Compound	Space group	Case	Theory	Remark	ΔHf [eV per atom]	measured
orthorhombic Ni2BiSb	Amm2, No. 38	-	r²SCAN	-	0.04	-
epsilon-tantalum(III) nitride	P-62m, No. 189	-	HSE06	doubtful: it includes the strain energy of another functional's geometry	-1.34	TaN (phase not stated): formation enthalpy = -252 kJ/mol (298 K)
hexagonal ScIr3B2	P6/mmm, No. 191	-	RPA@r2SCAN	doubtful: it includes the strain energy of another functional's geometry	-0.60	-
tetragonal ZrRu2Ge2	I4/mmm, No. 139	-	r²SCAN	-	-0.49	-
ZrTa3Sn2	Fmm2	-	r²SCAN	-	0.09	-
AgGaSeS	Pmm2	1 + 1 superlattice	optPBE-vdW	-	-0.49	-
PdRhAl4	P4/mmm	1 + 1 superlattice	MACE-MPA-0 (machine-learned potential)	-	-0.64	-
monoclinic CdTeSe2	C2/m, No. 12	-	LDA	-	-0.19	-
CoNi3Se4	P-43m	-	PET-OMat-S (machine-learned potential)	-	-0.24	-
cubic AlYAg2	Fm-3m, No. 225	-	RPA@r2SCAN	-	-0.35	-
tetragonal CaPt2Sb2	P4/nmm, No. 129	-	MS-PBEl	doubtful: it includes the strain energy of another functional's geometry	-0.76	-
cubic TaNbV4	F-43m, No. 216	-	PBEsol	-	-0.07	-
trigonal HfTiBr6	P-31m, No. 162	-	LDA	doubtful: it includes the strain energy of another functional's geometry	-1.87	-
orthorhombic Zr2InGa	Cmmm, No. 65	-	r²SCAN	-	-0.47	-
CuAgCd10	P4/mmm	1 + 1 superlattice	LDA	doubtful: it includes the strain energy of another functional's geometry	0.05	-
orthorhombic Ag2GeSTe2	Cmc2_1, No. 36	-	HSE06	-	-0.17	-
orthorhombic HfTiV4Mo2N4	Pmn2_1, No. 31	periodic 2/2 multilayer	LDA	doubtful: it includes the strain energy of another functional's geometry	-1.22	-
tetragonal YPd2SiP	I4mm, No. 107	-	SevenNet-l3i5 (machine-learned potential)	-	-0.99	-
rhombohedral CsPbP	R3m, No. 160	-	PET-OMAD-S (machine-learned potential)	-	-0.29	-
rhombohedral BaSrPb2Br2	R3m, No. 160	periodic 1/1 multilayer	SevenNet-l3i5 (machine-learned potential)	-	-1.30	-
rhombohedral MnAsTe2	R-3m, No. 166	periodic 4/4 multilayer	PET-OMat-S (machine-learned potential)	-	0.02	-
hexagonal SrLiP	P-6m2, No. 187	-	PET-OMat-S (machine-learned potential)	-	-0.91	-
PtSiGe	P4/mmm	2 + 2 superlattice	PBEsol	-	-0.42	-
orthorhombic SrCaAg	Cmcm, No. 63	-	MACE-MPA-0 (machine-learned potential)	-	-0.18	-
orthorhombic copper germanium selenide	-	-	PBEsol	-	-0.23	formation enthalpy = -173.9 kJ/mol (298 K, EMF)
Zr2Sn2S4Se3Te	P3m1	2 + 2 superlattice	r2SCAN+D3(BJ)	-	-1.05	-
Mo2RuPtSi2	P21/c	2 + 2 superlattice	SOGGA	doubtful: it includes the strain energy of another functional's geometry	-0.54	-
tetragonal NiPdB	P4/mbm, No. 127	periodic 1/1 multilayer	r²SCAN	-	-0.13	-
GaTeSiAs	-	sheet	r2SCAN+D3(BJ)	-	-0.12	-
SrSbO2Br	P21/m	-	PBEsol	-	-2.10	-
tetragonal NiAu2Zn	P4/mmm, No. 123	-	AM05	doubtful: it includes the strain energy of another functional's geometry	-0.12	-
Cr4CoNiB4	Pmmm	1 + 1 superlattice	r2SCAN-L	doubtful: it includes the strain energy of another functional's geometry	-0.30	-